Q: What does DFT (PBEsol) give for Sn2CdZnO4 [Pm]?
A: The hole effective mass (harmonic mean over directions) is 1.717 m_0.

Q: What does DFT (PBE) give for Ga5AlP4As2 [#156]?
A: The hole effective mass (harmonic mean over directions) is 0.173 m_0, the Hill shear modulus is 44.62 GPa, the E_VRH is 109.1 GPa, the C11 is 127.5 GPa and the C12 is 36.10 GPa.

Q: What does rev-vdW-DF2 give for MoWSSe3 [#156] (+3% uniaxial strain along [0001])?
A: The hole effective mass (harmonic mean over directions) is 1.020 m_0, the strain energy per atom is 2.043 meV atom⁻¹ and the uniaxial stress (tension positive) is 1.139 GPa.

Q: What does r2SCAN meta-GGA give for Mg3ZnSe4 [P-43m]?
A: The hole effective mass (harmonic mean over directions) is 0.489 m_0, the Hill shear modulus is 19.75 GPa, the E_VRH is 52.71 GPa, the C11 is 68.48 GPa and the C12 is 45.29 GPa.